With r2SCAN+rVV10, we obtain for monoclinic (P21/c) ZrO2 with N on 3.12% of the anion sites and F on 3.12% of the anion sites (stress-free, Zr32O60N2F2 cell) an effective coordination number of Zr of 6.7, a mean bond length of zirconium atoms of 2.145 Å, an effective coordination number of O of 3.4, a mean bond length of oxygen atoms of 2.144 Å, an effective coordination number of N of 3.9 and a mean bond length of nitrogen atoms of 2.138 Å.